First-principles data

| crystal | space group | system | method | wavenumber of the lowest-lying optical phonon at the Brillouin zone centre (negative if imaginary) [cm-1] |
|---|---|---|---|---|
| YIr2Zn | R3m | on the lattice of YCo2Zn | PBEsol | 101.9 |